CoS (cobaltous sulfide) (P4/nmm, No. 129), on the lattice of FeS
functional: r2SCAN+rVV10
density of states within about 0.2 eV of the Fermi level: 0.648 states/eV per atom
mean Fermi velocity: 3.748 10⁵ m/s
spin polarisation near the Fermi level: 44.55 %
largest spin moment on one atom: 0.487 μB

CaGe2 (I4/mmm)
functional: PET-OMat-S (machine-learned potential)
bulk modulus: 51 GPa